Simulation summary

[r2SCAN+rVV10//rev-vdW-DF2] V2P (Pnma) (remark: not checked against measurements): E_f (from solid V and black phosphorus) = -0.89 eV/atom